Calculated properties

Crystal & Symmetry & System & Theory & Remark & Result \\
\hline
Co$_{3}$AuSn$_{2}$ & No. 164 & - & MACE-MPA-0 (machine-learned potential) & - & energy of formation 0.08 eV per atom \\
YRuZn$_{4}$ & No. 216 & - & LDA & - & density of states within about 0.4 eV of the Fermi level 0.572 states/eV per atom \\
Bi$_{2}$Se$_{3}$ (0001) & No. 167 & t$_{film}$ = 9.7 Å & LDA & doubtful: it includes the strain energy of another functional's geometry & surface energy 0.42 J/m² \\
InGa$_{4}$P$_{5}$ & No. 160 & - & HISS & - & theoretical band gap 2.31 eV \\
Sr$_{3}$AuSn$_{3}$ & No. 2 & neutral Au-on-Sn antisite defect (Au$_{\mathrm{Sn}}$) (next to 2 Sn), 28-site supercell, all Δμ = 0 relative to the elemental phases & PBEsol & - & defect formation energy 0.43 eV \\
LaIr2Zn2B & P4/mmm & neutral Zn-on-B antisite, 24-atom cell & HSE06 & - & density of states within about 0.4 eV of the Fermi level 0.276 states/eV per atom \\
HfMoCr$_{4}$ & No. 216 & neutral vacancy on the Mo sublattice (V$_{\mathrm{Mo}}$), 24-site supercell, all Δμ = 0 relative to the elemental phases & PBEsol & - & defect formation energy 4.35 eV \\
VPt3S3Se5 & Cm & sheet, 1 layer & HSE06+D3(BJ) & - & theoretical band gap 0.82 eV \\
HfCrRuAl & F-43m & - & mBEEF & - & net moment 0.75 μB per atom \\
RuRh$_{3}$Co$_{2}$ (11-20) & No. 156 & t$_{film}$ = 4.0 Å & PBEsol & - & surface energy 2.94 J/m² \\
Ta$_{3}$Mo & No. 139 & - & HSE06 & doubtful: it includes the strain energy of another functional's geometry & energy of formation -0.08 eV per atom \\
Ti$_{2}$ZrMoSe$_{8}$ & - & neutral vacancy on the Se sublattice (V$_{\mathrm{Se}}$) (next to 1 Mo and 2 Ti) in a sheet, 24 atoms per supercell & PBEsol & - & density of states within about 0.4 eV of the Fermi level 0.483 states/eV per atom; spin polarisation near the Fermi level 0.22 %; net spin moment of the cell 0.720 μB; largest spin moment on one atom 0.427 μB \\
Sc3RuPt2 & - & (10-10) film, about 12 Å thick ({211} on the underlying cubic axes), with Pd for the outermost Pt & r²SCAN & - & work function 3.37 eV \\
C11b Cr$_{2}$Al & No. 139 & In-for-Al substitution (In$_{\mathrm{Al}}$), 1 out of 9 & LDA & doubtful: it includes the strain energy of another functional's geometry & substitution energy 1.41 eV \\
B2 PdAl & Pm-3m & - & LDA & doubtful & density of states within about 0.4 eV of the Fermi level 0.340 states/eV per atom \\
Ti2V2GaS8 & Imm2 & (110) surface, 4.8 Å film & SevenNet-l3i5 (machine-learned potential) & - & surface energy 0.24 J/m² \\